Computed values

We ran rev-vdW-DF2 on a 4-layer stack of BN in Ab Bc Cb Ac stacking (sites lettered from the bottom, anions in capitals) (remark: not checked against measurements) and found that its cell parameter a (kept at the isolated-layer value) is 2.509 Å, its per-interface interlayer cohesive energy is 21.05 meV Å⁻², its Δφ (electrostatic potential in vacuum, above minus below) is 0.0 mV and its vertical electric polarisation P_2D (upwards taken as positive) is 0.000 pC/m. We ran transition-state theory on r²SCAN+rVV10 on the reaction Si-C + NH3 → Si-NH2 + H-C of one molecule with one Si-C bond in amorphous Si36N22C28H54 (SiCN:H, [H] = 39 at.%) (at one 1.92 Å bond picked for a low transition state, with the attacked Si bonded to 2 N and 2 C, and the leaving C to 1 H and 3 Si at angles of 93°, 102° and 146° to the bond) (remark: not checked against measurements; the glass is a bond-switching model; may be several orders of magnitude too high; no tunnelling or back reaction) and found that its log10 of the rate constant in s⁻¹ from the pre-reaction complex at 25 °C is -9.2 and its log10 of the rate in s⁻¹, normalized per bond, at the equilibrium gas loading for 1 bar and 25 °C is -9.2. When Ga(N) in wurtzite GaN [P6_3mc] (charge +2, spin 1, about C3v symmetry, nucleus: Ga with 4 Ga at 2.37 to 2.59 Å, part of the defect and with the most spin) is calculated with DFT-HSE06 (remark: the isotropic part lacks core polarization), the Fermi contact term for ⁶⁹Ga is -205 MHz and the Ga-69 dipolar hyperfine constant A_dip (A∥ = A_iso + 2A_dip) is -77.2 MHz. We ran r²SCAN+rVV10 on a shorted capacitor of polar (Pca21) ZrO2 (001) between W(110) electrodes (4 cation planes thick, bcc W strained to fit the film, abrupt single-domain model, polarization counted from cubic fluorite) (remark: not checked against measurements; rough, as the film has no bulk-like middle) and found that its out-of-plane zero-field polarization of the structure at the film center, relative to cubic fluorite is 58.8 μC cm⁻² and its through-thickness strain in the middle of the film relative to bulk strained to the same in-plane lattice is -1.0 %. We ran RPBE on C at the coincidence heterointerface of Ir(111) on Si-terminated 3C-SiC(111) (one solute atom per 0.77 nm², matched at 4:3 surface cells, rotated by 30°, SiC strained by 1.9% and 1.9%) (remark: not checked against measurements; an idealized interface, with no sites tried inside the SiC) and found that its impurity segregation energy at the preferred site with respect to an interstitial position in bulk Ir (negative = exothermic) is -0.75 eV. We ran r²SCAN-D4//ωB97X-D3(BJ) on the gas-phase dissociative ionization e⁻ + HfCl2(NEt2) → HfCl(NEt2) + Cl⁺ + 2 e⁻ (remark: not checked against measurements; the spin-orbit correction may lower a closed shell slightly too much) and found that its reaction threshold energy from thermochemistry at 0 K is 18.50 eV. We ran r²SCAN + Boltzmann transport with a constant mean free path on LaNiSb [P63/mmc] (r2SCAN structure) (remark: this method missed its lab check; the mean Hall coefficient's sign depends on the scattering that is assumed; the bands' parts of the mean Hall coefficient nearly cancel, so unequal scattering could change even its sign; so anisotropic that a polycrystal's value can lie far from the mean) and found that its low-field Hall coefficient R0 for H ∥ a at T = 295 K is -7.51 ×10⁻¹⁰ m³/C, its normal Hall coefficient at 295 K in a weak magnetic field parallel to c (negative for n-type conduction) is -0.093 ×10⁻¹⁰ m³/C and its direction-averaged initial slope dρ_H/dB of the ordinary Hall resistivity at 295 K (negative if electron-like) is -5.04 ×10⁻¹⁰ m³/C. When Ge–Ge bond rupture on HF2⁻ attack in aqueous medium (germanium represented by the cluster Ge(GeH3)2F–GeH3) (3 further explicit waters, etchant at 1 mol/L, associative path) is calculated with r²SCAN-D4/SMD//B3LYP-D4 (remark: this method missed its lab check; no saddle was found, so a constrained structure stands in for it), the G_rel of the 1st TS (forming Ge–F bond, 25 °C, zero at separated reactants) is 41.8 kJ/mol. We ran scalar-relativistic LDA on a free pair of neutral sodium and strontium atoms (lowest electronic state found, relative to the separate atoms) (remark: not checked against measurements) and found that its interaction energy at a separation of 1.8 Å is 5.757 eV, its interaction energy at a separation of 2 Å is 3.453 eV, its interaction energy at a separation of 2.2 Å is 2.220 eV, its interaction energy at a separation of 2.4 Å is 1.394 eV, its interaction energy at a separation of 2.6 Å is 0.733 eV and its interaction energy at a separation of 2.8 Å is 0.278 eV. We ran r²SCAN+rVV10 on rev-vdW-DF2 geometries on an ordered monolayer of the thiol C4H10S (R-SH → RS* + ½ H2, R = butyl) on bare (100) surface of TiN (4.48 molecules per nm², 2 per cell) (remark: this kind of calculation missed its lab check; such changes were mostly too negative) and found that its ΔWF upon coating is 1.07 eV. When CNH2* → NH2* + C* on the Si/Ti-terminated C54-TiSi2(131) surface (a < b < c) is calculated with rev-vdW-DF2 (remark: the surface itself rearranges), the TS C···N distance (bond cleavage) is 2.12 Å, the transition-state imaginary-mode wavenumber with immobile slab atoms, sign dropped is 386 cm-1, the q_ads(TS), net Bader charge is -2.20 e and the zero-point vibrational energy correction to the forward reaction barrier is -0.11 eV. We ran rev-vdW-DF2 on *CH3CH2CH2C → *CH3CH2CHC + *H on RuAl(100) (Al-terminated) and found that its TS C···H distance (bond cleavage) is 1.80 Å, its transition-state imaginary-mode wavenumber with immobile slab atoms, sign dropped is 557 cm-1, its q_ads(TS), net Bader charge is -2.02 e and its zero-point vibrational energy correction to the forward reaction barrier is -0.13 eV. When an O atom (bonded to 1 In, 1 Ga and 1 Zn; 3.59 Å from the defect) at interstitial H (charge +1; as a hydroxyl; nearest metals Ga at 2.4 Å, Ga at 2.6 Å, In at 2.8 Å, Zn at 3.1 Å and In at 3.3 Å) in amorphous In-Ga-Zn oxide (In:Ga:Zn = 1:1:2) is calculated with DFT-r2SCAN (remark: not checked against measurements; a learned potential made the glass; without the cell's charged background, about 0.2 eV higher per unit of positive charge; with the core hole its sign may differ), the initial-state O 1s binding energy relative to the average for oxygen in the defect-free film is -0.12 eV and the change in the atom's initial-state O 1s binding energy on introducing the defect is 0.21 eV. We ran PBEsol + Boltzmann transport on CsCl-type IrAl(110) with 4.0 Cl atoms per nm², deposited at random and annealed (mean of 2 samples, 101 Å² surface cell) (remark: the same calculation in r2SCAN missed its lab check on pure metals; a wider cell would probably scatter more) and found that its 1 - p (0 for a specular surface) is 0.435, its one surface's contribution to (ρ − ρ0)d in a thick film, averaged over all current directions is 17.77 μΩ cm nm, its (ρ_film − ρ0)·t/2 for a thick film with two identical surfaces, j ∥ [001] is 11.89 μΩ cm nm and its (ρ_film − ρ0)·t/2 for a thick film with two identical surfaces, j ∥ [1-10] is 23.47 μΩ cm nm. When the etch step (*O)2SiCl2 + Cl2(g) → (*O)SiCl3 + *OCl (Cl2 breaking the Si-O back bond) on α-quartz SiO2(0001) with 9.7 geminal silanols per nm² (1.44 nm² cell) is calculated with HSE06-D3(BJ)//r²SCAN+rVV10 (remark: not checked against measurements), the energy change on adsorption of the intact reactant (negative if bound) is -0.26 eV and the product energy relative to the separated reactants is 2.22 eV. We ran r²SCAN+rVV10 on the reaction B-N + HF → B-F + H-N of one molecule with one B-N bond in a-SiBCN (8 at.% H, Si28B24N54C8H10 supercell) (at one 1.45 Å bond picked for a low transition state and for a low product, with the attacked B bonded to 3 N, and the leaving N to 1 H and 2 B at angles of 104° and 118° to the bond, before the molecule comes) (remark: the glass is a bond-switching model) and found that its atoms-in-molecules (AIM) charge on the B undergoing attack is 2.28 e and its Bader charge on the leaving N atom is -2.00 e.